Simulation summary

formula & symmetry & method & remark & mixing energy relative to GeS and GeTe in the Fm$\bar{3}$m structure [meV/atom] \\
\hline
ordered GeTe$_{0.25}$S$_{0.75}$ & Pm$\bar{3}$m, #221 & PBEsol & doubtful: the cell and its end members may not have kept one structure & 92.13 \\
ordered GeTe$_{0.75}$S$_{0.25}$ & Pm$\bar{3}$m, #221 & RPBE & doubtful: the cell and its end members may not have kept one structure & 63.95 \\